Computed values

1. CSi₃ in Imm2, keeping the Ge₃C lattice: r2SCAN (remark: without LO-TO splitting) highest-frequency Γ mode without LO–TO splitting 607 1/cm
2. Cd₃Hg₂S₈Zn₃ in P3m1: LDA atomic volume 22.4 A^3/atom